{"compound": "gaseous GeCl(NMe2)2", "system": "name: chlorobis(dimethylamido)germanium", "method": "binary-encounter-Bethe (BEB) theory on G0W0 levels//ωB97X-D3(BJ)", "remark": "not checked against measurements", "electron collisional ionisation rate coefficient in a Maxwellian plasma with kT_e = 2 eV [m³/s]": 8.6e-16, "electron collisional ionisation rate coefficient in a Maxwellian plasma with kT_e = 3 eV [m³/s]": 6e-15, "electron collisional ionisation rate coefficient in a Maxwellian plasma with kT_e = 5 eV [m³/s]": 3.6e-14, "electron collisional ionisation rate coefficient in a Maxwellian plasma with kT_e = 10 eV [m³/s]": 1.8e-13}
{"compound": "gaseous Sn(vinyl)4", "system": "name: tetravinyltin", "method": "binary-encounter-Bethe (BEB) theory on G0W0 levels//ωB97X-D3(BJ)", "remark": "not checked against measurements", "electron collisional ionisation rate coefficient in a Maxwellian plasma with kT_e = 2 eV [m³/s]": 8.2e-16, "electron collisional ionisation rate coefficient in a Maxwellian plasma with kT_e = 3 eV [m³/s]": 6.4e-15, "electron collisional ionisation rate coefficient in a Maxwellian plasma with kT_e = 5 eV [m³/s]": 3.9e-14, "electron collisional ionisation rate coefficient in a Maxwellian plasma with kT_e = 10 eV [m³/s]": 1.9e-13}
{"compound": "gaseous Ga(OH)2", "system": "name: dihydroxogallium", "method": "binary-encounter-Bethe (BEB) theory on G0W0 levels//ωB97X-D3(BJ)", "remark": "not checked against measurements", "electron collisional ionisation rate coefficient in a Maxwellian plasma with kT_e = 2 eV [m³/s]": 1.9e-16, "electron collisional ionisation rate coefficient in a Maxwellian plasma with kT_e = 3 eV [m³/s]": 1.4e-15, "electron collisional ionisation rate coefficient in a Maxwellian plasma with kT_e = 5 eV [m³/s]": 9e-15, "electron collisional ionisation rate coefficient in a Maxwellian plasma with kT_e = 10 eV [m³/s]": 4.7e-14}
{"compound": "gaseous Si(O)MeCl", "system": "name: chloro(methyl)oxosilicon", "method": "binary-encounter-Bethe (BEB) theory on G0W0 levels//ωB97X-D3(BJ)", "remark": "not checked against measurements", "electron collisional ionisation rate coefficient in a Maxwellian plasma with kT_e = 2 eV [m³/s]": 1.5e-16, "electron collisional ionisation rate coefficient in a Maxwellian plasma with kT_e = 3 eV [m³/s]": 1.6e-15, "electron collisional ionisation rate coefficient in a Maxwellian plasma with kT_e = 5 eV [m³/s]": 1.2e-14, "electron collisional ionisation rate coefficient in a Maxwellian plasma with kT_e = 10 eV [m³/s]": 6.9e-14}